Calculated properties

[ωB97M-V//ωB97X-D3(BJ)] gaseous Ir(CH3O)3F3 (remark: the doublet is spin-contaminated, so the true gap may be twice this; strong spin-orbit coupling is left out): energy of the doublet relative to the quartet = 16.6 kJ mol⁻¹